Q: What does WC give for MnAl$_{2}$Ga (P6$_{3}$/mmc) (spins parallel)?
A: The DOS within ~0.4 eV of E$_{F}$ is 0.722 states/eV per atom, the degree of spin polarisation around E$_{F}$ is -60.60 % and the maximum spin magnetic moment on a single atom is 1.220 μB.

Q: What does vdW-DF-C09 give for TaMo$_{3}$SSe$_{7}$ (Pm)?
A: The DOS within ~0.4 eV of E$_{F}$ is 0.314 states/eV per atom.

Q: What does r²SCAN give for TiCr$_{2}$NbO$_{8}$ (C222) (at 4.5 GPa)?
A: The DOS within ~0.4 eV of E$_{F}$ is 0.179 states/eV per atom, the degree of spin polarisation around E$_{F}$ is 100 % and the maximum spin magnetic moment on a single atom is 2.466 μB.

Q: What does GGA-PBEsol give for NbW$_{3}$Co$_{8}$ (P$\bar{4}$m2)?
A: The DOS within ~0.4 eV of E$_{F}$ is 1.554 states/eV per atom, the degree of spin polarisation around E$_{F}$ is -5.65 % and the maximum spin magnetic moment on a single atom is 0.221 μB.

Task: estimate the r²SCAN result for Hf$_{3}$TaAl$_{2}$C$_{2}$ (P$\bar{3}$m1) (P-3m1 order with 0% unlike pairs).
Answer: DOS within ~0.4 eV of E$_{F}$ 0.303 states/eV per atom and energy difference ΔE with respect to the P3m1 ordered configuration 14.57 meV/atom

Q: What does r²SCAN give for FePt$_{3}$Pd$_{12}$ (P4/mmm) (at 10 GPa)?
A: The DOS within ~0.4 eV of E$_{F}$ is 1.144 states/eV per atom, the degree of spin polarisation around E$_{F}$ is -20.04 % and the maximum spin magnetic moment on a single atom is 3.465 μB.

Task: estimate the HSE result for Mg$_{2}$AgAu$_{3}$Hg$_{10}$ (Cm).
Answer: DOS within ~0.4 eV of E$_{F}$ 0.280 states/eV per atom

Q: What does r2SCAN+rVV10 give for Ta$_{6}$W$_{5}$Co (Immm)?
A: The DOS within ~0.4 eV of E$_{F}$ is 0.595 states/eV per atom.

Q: What does BEEF-vdW give for LiMnAsO (Pmma)?
A: The DOS within ~0.4 eV of E$_{F}$ is 0.139 states/eV per atom and the maximum spin magnetic moment on a single atom is 2.857 μB.

Q: What does r²SCAN give for Ti5MoFe6 (Immm) (remark: doubtful)?
A: The DOS within ~0.4 eV of E$_{F}$ is 0.622 states/eV per atom, the degree of spin polarisation around E$_{F}$ is 48.83 % and the maximum spin magnetic moment on a single atom is 1.190 μB.

Task: estimate the r²SCAN result for MnNi$_{5}$Cu$_{6}$ (Immm) (at 3 GPa).
Answer: DOS within ~0.4 eV of E$_{F}$ 0.838 states/eV per atom, degree of spin polarisation around E$_{F}$ -43.00 % and maximum spin magnetic moment on a single atom 3.821 μB

Q: What does TM give for WTiMo2O8 (Cm)?
A: The DOS within ~0.4 eV of E$_{F}$ is 0.361 states/eV per atom.

Task: estimate the HSE result for Nb$_{6}$Cr$_{5}$Ni (Immm) (-3.6% uniaxial strain along [001], other dimensions held).
Answer: DOS within ~0.4 eV of E$_{F}$ 0.608 states/eV per atom, total energy per atom referenced to zero strain 19.48 meV/atom and applied uniaxial stress (σ > 0 for tension) -12.35 GPa

Task: estimate the AM05 result for CoAuAgIn (I$\bar{4}$m2) (at 3 GPa).
Answer: DOS within ~0.4 eV of E$_{F}$ 0.802 states/eV per atom and maximum spin magnetic moment on a single atom 1.123 μB

Q: What does GGA-PBEsol give for CeFe2Al3 (P6/mmm, no. 191) (remark: doubtful)?
A: The DOS within ~0.4 eV of E$_{F}$ is 1.605 states/eV per atom and the maximum spin magnetic moment on a single atom is 1.621 μB.

Task: estimate the GGA-PBEsol result for TlCuTiTe$_{3}$ (P2$_{1}$/m).
Answer: DOS within ~0.4 eV of E$_{F}$ 0.416 states/eV per atom

Task: estimate the HSE result for URh2Si2 (Fmmm, no. 69).
Answer: DOS within ~0.4 eV of E$_{F}$ 0.372 states/eV per atom and maximum spin magnetic moment on a single atom 2.180 μB
When URh2Si2 (ThCr2Si2 type, I4/mmm) is measured, the ordered moment is 1.95 μB (for U).

Task: estimate the DFT-LDA result for Nb$_{4}$TeS$_{7}$ (P3m1) (+1.12% shear strain between [11-20] and [0001]).
Answer: DOS within ~0.4 eV of E$_{F}$ 0.549 states/eV per atom

Q: What does HSE03 give for Cd$_{2}$N (Pbcn)?
A: The DOS within ~0.4 eV of E$_{F}$ is 0.298 states/eV per atom.

Q: What does WC give for D022 VPt$_{3}$ (I4/mmm) (no spin)?
A: The DOS within ~0.4 eV of E$_{F}$ is 0.991 states/eV per atom.

Task: estimate the GGA-PBEsol result for Co (P4132).
Answer: DOS within ~0.4 eV of E$_{F}$ 1.054 states/eV per atom, degree of spin polarisation around E$_{F}$ -64.47 % and maximum spin magnetic moment on a single atom 1.700 μB
In the lab, Co (P63/mmc) shows an ordered moment of 1.72 μB (for Co, 0 K, neutron diffraction).

Task: estimate the HSEsol result for La3Ni2O6 (I4/mmm).
Answer: DOS within ~0.4 eV of E$_{F}$ 0.157 states/eV per atom

Task: estimate the HSE result for Cu$_{3}$Fe$_{7}$Ni$_{2}$Pd$_{2}$ (P4mm).
Answer: DOS within ~0.4 eV of E$_{F}$ 0.411 states/eV per atom, degree of spin polarisation around E$_{F}$ -48.68 % and maximum spin magnetic moment on a single atom 3.278 μB

Q: What does GGA-PBEsol give for W$_{4}$Cr$_{9}$ (R$\bar{3}$m)?
A: The DOS within ~0.4 eV of E$_{F}$ is 1.115 states/eV per atom, the G$_{VRH}$ is 98.21 GPa, the VRH-averaged elastic modulus E is 265.1 GPa, the elastic tensor component C$_{11}$ is 426.5 GPa, the elastic tensor component C$_{12}$ is 252.3 GPa and the elastic tensor component C$_{13}$ is 203.6 GPa.